Calculated properties

* PuBa2RbBr8 (space group Pmmm): r2SCAN+rVV10 shifted to the HSE06 gap refractive index n (λ → ∞) 1.76, high-frequency dielectric constant ε_∞ 3.10, refractive index n (λ = 589 nm) 1.79, birefringence Δn at long wavelengths 0.014, refractive-index anisotropy at 589 nm 0.014, reciprocal dispersive power 38